Simulation summary

Zn(CH2CH3)2 on a clean RuO2(110) slab, coverage 0.85 per nm², intact by r2SCAN+rVV10 (remark: the slab's magnetism is unchecked; the slab's magnetism is probably much exaggerated; at best metastable, as a reacted form is lower in r2SCAN+rVV10) → shortest Zn_ads–Ru_surf bond distance 2.64 Å, largest change in zinc-carbon bond length on adsorption 0.049 Å